Calculated properties

Compound; Symmetry; Theory; max. atomic-sphere spin moment ms [μ_B]
HfMnAl5; P4/mmm; r2SCAN; 2.33